crystal; case; theory; remark; dissociation energy D_0 [eV]
the gas-phase dissociation Pt(CO)2(NCMe)⁻ (in loosely held pieces) → Pt(CO)(NCMe)⁻ (rearranged) + CO; NCMe: acetonitrile; ωB97M-V//ωB97X-D3(BJ); "not checked against measurements; the ion may have a lower form"; 1.06
gas-phase dissociation Ge(hmds)(OH)⁺ → Ge(hmds) + OH⁺; hmds: bis(trimethylsilyl)amido; ωB97M-V//ωB97X-D3(BJ); not checked against measurements; 9.28
gas-phase dissociation CrCp(CO)2(NO)⁺ → Cr(CO)2(NO)⁺ + Cp; -; ωB97M-V//ωB97X-D3(BJ); "not checked against measurements; far from the other functionals; the double hybrid and the other functionals disagree; spin-contaminated; a ground state's spin is unsure"; 3.85
the gas-phase dissociation Mg(OH)(dmap)⁻ → Mg(OH) + dmap⁻; dmap: 1-dimethylamino-2-propoxo; ωB97M-V//ωB97X-D3(BJ); "not checked against measurements; the ion is at best metastable; a dipole-bound anion wouldn't show in this basis"; 2.87
the gas-phase dissociation Cr(CO)5(PF3)⁺ → Cr(CO)5 + PF3⁺; -; ωB97M-V//ωB97X-D3(BJ); "not checked against measurements; far from the other functionals; the double hybrid and the other functionals disagree"; 5.20
the gas-phase dissociation Co(iPr-amd)2⁻ → Co(iPr-amd) + iPr-amd⁻; iPr-amd: N,N'-diisopropylacetamidinato; ωB97M-V//ωB97X-D3(BJ); "not checked against measurements; the double hybrid and the other functionals disagree; the ion is at best metastable"; 2.23
gas-phase dissociation VH(NHMe)3⁺ → VH(NHMe)2 + NHMe⁺ (rearranged); -; ωB97M-V//ωB97X-D3(BJ); "not checked against measurements; unsure, as CCSD(T) disagrees"; 2.40
the gas-phase dissociation Ti(OMe)4(NHMe2)⁺ (in loosely held pieces) → Ti(OMe)3(NHMe2) + OCH3⁺ (rearranged); -; ωB97M-V//ωB97X-D3(BJ); "not checked against measurements; DFT may falsely share the charge between the ion's pieces"; 3.33
the gas-phase dissociation NbO(OH)(OiPr)2⁻ → NbO(OiPr)2⁻ + OH; -; ωB97M-V//ωB97X-D3(BJ); not checked against measurements; 4.23
the gas-phase dissociation BMe2Ph⁻ → BMePh⁻ + CH3; -; ωB97M-V//ωB97X-D3(BJ); "not checked against measurements; a ground state's spin is unsure; more diffuse functions might bind the anion more"; 4.06
gas-phase dissociation Nb(O)HEt2⁻ (rearranged) → NbHEt2⁻ (rearranged) + O; -; ωB97M-V//ωB97X-D3(BJ); not checked against measurements; 7.98
the gas-phase dissociation Co(CO)2(NO)(thf)⁺ → Co(CO)(NO)(thf) + CO⁺; thf: tetrahydrofuran; ωB97M-V//ωB97X-D3(BJ); "not checked against measurements; spin-contaminated"; 8.77
gas-phase dissociation Si(OMe)3(Me-amd)⁻ → Si(OMe)3 + Me-amd⁻; Me-amd: N,N'-dimethylacetamidinato; ωB97M-V//ωB97X-D3(BJ); "not checked against measurements; the ion is at best metastable; a dipole-bound anion wouldn't show in this basis"; 2.24
gas-phase dissociation Ti(SiH3)(NMe2)3⁻ → Ti(NMe2)3 + SiH3⁻; -; ωB97M-V//ωB97X-D3(BJ); not checked against measurements; 1.89
the gas-phase dissociation Nb(O)H(OiPr)2⁺ (rearranged) → Nb(O)H(OiPr) + OiPr⁺ (rearranged); -; ωB97M-V//ωB97X-D3(BJ); not checked against measurements; 3.48
gas-phase dissociation NbF5(PMe3)⁻ → NbF5⁻ + PMe3; -; ωB97M-V//ωB97X-D3(BJ); not checked against measurements; 0.65
gas-phase dissociation CrO2(OH)(OiPr)⁺ → CrO2(OH)⁺ + OiPr; -; ωB97M-V//ωB97X-D3(BJ); "not checked against measurements; the double hybrid and the other functionals disagree; the ion is at best metastable"; 3.43
gas-phase dissociation SbMe2(NEt2)⁺ → SbMe(NEt2) + CH3⁺; -; ωB97M-V//ωB97X-D3(BJ); not checked against measurements; 5.08
gas-phase dissociation WCl5(thf)⁺ → WCl4(thf)⁺ + Cl; thf: tetrahydrofuran; ωB97M-V//ωB97X-D3(BJ); "not checked against measurements; far from the other functionals"; 1.94
unimolecular decomposition BCl2(NC4H8)⁻ → NC4H8 + BCl2⁻ in vacuum; ligand: pyrrolidino; ωB97M-V//ωB97X-D3(BJ); "not checked against measurements; the ion is at best metastable; a dipole-bound anion wouldn't show in this basis"; 3.32
the gas-phase dissociation MgCp2(OH2)⁺ → MgCp(OH2) + Cp⁺; -; ωB97M-V//ωB97X-D3(BJ); not checked against measurements; 4.55
gas-phase dissociation MgCp(SiMe3)⁻ → MgCp⁻ + SiMe3; -; ωB97M-V//ωB97X-D3(BJ); "not checked against measurements; the ion is at best metastable"; 1.48
dissociation of Cr(C2H4)(CO)5⁺ into Cr(CO)5 and C2H4⁺ in the gas phase; -; ωB97M-V//ωB97X-D3(BJ); "not checked against measurements; far from the other functionals; the double hybrid and the other functionals disagree"; 4.15
gas-phase dissociation Sc(NH2)(OiPr)2⁺ → Sc(OiPr)2 + NH2⁺; -; ωB97M-V//ωB97X-D3(BJ); not checked against measurements; 7.20
the gas-phase dissociation YCl2(NMe2)⁻ → YCl2 + NMe2⁻; -; ωB97M-V//ωB97X-D3(BJ); not checked against measurements; 4.27
gas-phase dissociation V(tBu)Cl3⁻ (rearranged) → V(tBu)Cl2⁻ (rearranged) + Cl; -; ωB97M-V//ωB97X-D3(BJ); not checked against measurements; 4.59
loss of NH3 from gas-phase Cr(CO)5(NH3)⁺ to form Cr(CO)5⁺; -; ωB97M-V//ωB97X-D3(BJ); "not checked against measurements; far from the other functionals; the double hybrid and the other functionals disagree; a ground state's spin is unsure"; 1.79
the gas-phase dissociation Cr(CO)4(SMe2)⁻ → Cr(CO)3(SMe2)⁻ + CO; -; ωB97M-V//ωB97X-D3(BJ); "not checked against measurements; the double hybrid and the other functionals disagree"; 1.90